Calculated properties

Q: What does DFT (r2SCAN) give for RbSc$_3$O$_5$ (space group R32)?
A: The magnetic moment is 0.00 μB/atom.

Task: estimate the DFT (r2SCAN) result for thorium orthosilicate (ThSiO$_4$) (space group Ia$\bar{3}$d).
Answer: magnetic moment 0.00 μB/atom